- Co₅Ir₅Ru₂ (P3m1), point defect Pt_Ir (site 1 of 5), 20% Pt: DFT (r2SCAN) density of states within about 0.4 eV of the Fermi level 0.944 states/eV per atom, spin polarisation near the Fermi level -8.97 %, net spin moment of the cell 10.69 μB, largest spin moment on one atom 2.101 μB
- body-centered cubic Li: DFT (PBE) density of states within about 0.4 eV of the Fermi level 0.486 states/eV per atom
- HfReSi (P31m), neutral Hf vacancy, 27-atom cell: DFT (PBEsol) density of states within about 0.4 eV of the Fermi level 0.519 states/eV per atom
- WMoC (I-4m2), P substituting for C (next to 2 Mo and 4 W), 1 in 10: DFT (PBEsol) density of states within about 0.4 eV of the Fermi level 0.444 states/eV per atom
- SnGeSi₃ (R3m), point defect v_Si× (site 1 of 6), 30-atom cell: DFT (PBEsol) density of states within about 0.4 eV of the Fermi level 0.192 states/eV per atom
- NbTiCN (P3m1), point defect B_C, 11.1% B: DFT (PBEsol) density of states within about 0.4 eV of the Fermi level 0.669 states/eV per atom
- rock-salt ZrN: DFT (PBE) density of states within about 0.4 eV of the Fermi level 0.315 states/eV per atom
- β-MoB2 (R-3m), neutral H interstitial, 24-atom cell: DFT (r2SCAN) density of states within about 0.4 eV of the Fermi level 0.257 states/eV per atom
- WGeSi (I4mm), neutral Si-on-Ge antisite, 27-atom cell: DFT (PBE) density of states within about 0.4 eV of the Fermi level 0.208 states/eV per atom
- In₂AgLi₂ (R3m), point defect Li_Ag×, 35-atom cell: PBE+D3 density of states within about 0.4 eV of the Fermi level 0.219 states/eV per atom
- SnPtMgLi (F4̄3m), point defect Mg_Sn×, 32-atom cell: RPBE density of states within about 0.4 eV of the Fermi level 0.251 states/eV per atom
- PtCoSi₄ (R3̄m): DFT (PBE) density of states within about 0.4 eV of the Fermi level 0.207 states/eV per atom
- ReHfS₂Se₂ (P6̄m2), under +2.4% of biaxial strain in the (0001) plane (on the ordered crystal's own axes): rev-vdW-DF2 density of states within about 0.4 eV of the Fermi level 0.386 states/eV per atom
- NiTiSi₂ (Pmmm), point defect Fe_Ni, 1 in 8: AM05 density of states within about 0.4 eV of the Fermi level 0.547 states/eV per atom
- NbSiC₂ (P3m1): TPSS density of states within about 0.4 eV of the Fermi level 0.335 states/eV per atom
- MoVS2Se2 (P3m1), neutral Se vacancy (next to 3 Mo), 24-atom cell: DFT (r2SCAN) density of states within about 0.4 eV of the Fermi level 0.224 states/eV per atom, spin polarisation near the Fermi level -24.26 %, net spin moment of the cell 3.449 μB, largest spin moment on one atom 0.945 μB